{"formula": "rhombohedral ScTi6Sn4", "sg": "#166", "xc": "r2SCAN", "average volume of scandium atoms by Bader partitioning [Å^3]": 13.1, "average volume of titanium atoms by Bader partitioning [Å^3]": 13.7, "average volume of tin atoms by Bader partitioning [Å^3]": 30.4}
{"formula": "orthorhombic ErCoGe", "sg": "#62", "xc": "r2SCAN", "per-atom electron population of the occupied Er(5d) states": 2.3, "occupied Er 5d band center relative to the Fermi level [eV]": -2.63, "per-atom electron population of the occupied Co(3d) states": 7.8, "occupied Co 3d band center relative to the Fermi level [eV]": -1.97, "per-atom electron population of the occupied Ge(4s) states": 1.3, "occupied Ge 4s band center relative to the Fermi level [eV]": -9.17}
{"formula": "hexagonal YNi2Cu3", "sg": "#191", "xc": "r2SCAN", "per-atom electron population of the occupied Y(4d) states": 2.2, "occupied Y 4d band center relative to the Fermi level [eV]": -2.89, "per-atom electron population of the occupied Ni(3d) states": 9.0, "occupied Ni 3d band center relative to the Fermi level [eV]": -1.59, "per-atom electron population of the occupied Cu(3d) states": 9.7, "occupied Cu 3d band center relative to the Fermi level [eV]": -3.32}
{"formula": "orthorhombic MoPt", "sg": "#38", "xc": "r2SCAN", "first-neighbor distance r(Mo–Mo) [Å]": 2.74, "nearest-neighbour bond length d(Mo–Pt) [Å]": 2.74, "first-neighbor distance r(Pt–Pt) [Å]": 2.75}
{"formula": "tetragonal HfZrAu", "sg": "#107", "xc": "r2SCAN", "average volume of hafnium atoms by Bader partitioning [Å^3]": 17.9, "average volume of zirconium atoms by Bader partitioning [Å^3]": 17.4, "average volume of gold atoms by Bader partitioning [Å^3]": 25.3}
{"formula": "monoclinic NaLaScNbO6", "sg": "#12", "xc": "r2SCAN", "calculated E_g^dir [eV]": 3.60}
{"formula": "triclinic AgCu(SeO4)2", "sg": "#2", "xc": "r2SCAN", "B/G": 1.84, "longitudinal sound velocity [km s⁻¹]": 4.17, "shear wave velocity [km s⁻¹]": 2.34, "average elastic wave velocity v_m [km s⁻¹]": 2.60, "θ_D [K]": 327, "glass limit of κ_lat [W m-1 K-1]": 0.88}
{"formula": "YAu2Al", "sg": "P63/mmc", "xc": "r2SCAN", "per-atom electron population of the occupied Y(4d) states": 2.1, "occupied Y 4d band center relative to the Fermi level [eV]": -3.03, "per-atom electron population of the occupied Au(5d) states": 9.6, "occupied Au 5d band center relative to the Fermi level [eV]": -5.44, "per-atom electron population of the occupied Al(3p) states": 2.5, "occupied Al 3p band center relative to the Fermi level [eV]": -3.33}